When the TcSrO$_3$(100) surface [C2/m] (6.1 Å film) is calculated with DFT-r2SCAN, the surface energy is 0.53 J/m². When a boron atom occupying a beryllium lattice site in Zn$_3$BeTe$_4$ [P3m1] (1 in 4) is calculated with DFT-HSE06 (remark: doubtful: it includes the strain energy of another functional's geometry), the substitution energy is 3.58 eV. We ran MS1 on the Au$_2$CaBaAs$_2$(11-20) surface [P-3m1] (11.1 Å film) (remark: doubtful: it includes the strain energy of another functional's geometry) and found that its surface energy is 0.77 J/m². We ran r²SCAN+SOC on Pt$_2$YCa [Amm2] and found that its calculated band gap is 0.00 eV. When the V$_2$TiSi$_6$(001) surface [C222] (6.4 Å film) is calculated with DFT-r2SCAN, the density of states within about 0.2 eV of the Fermi level is 0.361 states/eV per atom, the spin polarisation near the Fermi level is -2.96 % and the largest spin moment on one atom is 1.476 μB. We ran DFT-PBEsol on the neutral nitrogen interstitial in Ga$_2$In$_3$Ba$_3$ [P6$_3$/mmc] (32-atom cell, from the pure elements) and found that its formation energy is -0.24 eV. We ran MS0 on a neutral vacant aluminum site (site 5 of 7) in Al$_7$P$_5$As$_2$ [R3m] (56-atom cell) (remark: doubtful: the moment doesn't fit the electron count, so bands are partly filled on this k-mesh) and found that its net spin moment of the cell is 1.223 μB and its largest spin moment on one atom is 0.297 μB. We ran DFT-HSE06 on a vanadium atom occupying a titanium lattice site in iron(III) titanate [C2/c] (1 in 4) and found that its calculated widest gap near the Fermi level is 2.694 eV, its calculated gap between filled and empty levels is 2.694 eV, its net spin moment of the cell is 1 μB and its largest spin moment on one atom is 4.041 μB. Measurements on undoped Fe2TiO5 (pseudobrookite, Cmcm) find a band gap of 2.3 eV (single crystal, approximate value).